With r2SCAN, we obtain for an O atom (bonded to 4 In; 3.25 Å from the defect) at interstitial H (charge -1; as H on metal; nearest metals In at 1.8 Å, In at 2.0 Å, Zn at 2.9 Å, Zn at 3.1 Å and In at 3.4 Å) in amorphous indium zinc oxide with an atomic In:Zn ratio of 2:1 (remark: such values missed their lab check; a learned potential made the glass; usually not the lowest form at this charge; the sign means little, as η is near 1) a ¹⁷O C_Q of -2.29 MHz and an asymmetry parameter η of the electric field gradient tensor of 0.96.

With r2SCAN, we obtain for an O atom (bonded to 3 In and 1 Ga at 2.06 to 2.26 Å) in amorphous In-Ga oxide (In:Ga = 2:1) (defect-free, quenched sample 5) (remark: such values missed their lab check; a learned potential made the glass) a ¹⁷O C_Q of -1.67 MHz and an asymmetry parameter η of the electric field gradient tensor of 0.21.

With HSE06 on r²SCAN geometries, we obtain for an O atom (bonded to 4 In; 3.32 Å from the defect) at interstitial H (charge +1; as a hydroxyl; nearest metals Zn at 2.5 Å, In at 2.8 Å, In at 2.9 Å, In at 3.0 Å and In at 3.0 Å) in amorphous In-Ga-Zn oxide (In:Ga:Zn = 10:1:1) (remark: such values missed their lab check; a learned potential made the glass; the structure isn't a minimum in HSE06; includes a lasting rearrangement of the glass) a ¹⁷O C_Q of 1.55 MHz.

With HSE06 on r²SCAN geometries, we obtain for an O atom (bonded to 2 Ga and 1 Zn; 3.27 Å from the defect) at an O vacancy holding two H (charge +2; as one H on metal and a hydroxyl; the missing O was bonded to 3 Ga; nearest metals Ga at 1.8 Å, Ga at 1.8 Å, Ga at 2.5 Å, Ga at 3.3 Å and Ga at 3.4 Å) in amorphous Ga-Zn oxide (Ga:Zn = 5:1) (remark: such values missed their lab check; a learned potential made the glass; the sign means little, as η is near 1) a ¹⁷O C_Q of -3.86 MHz.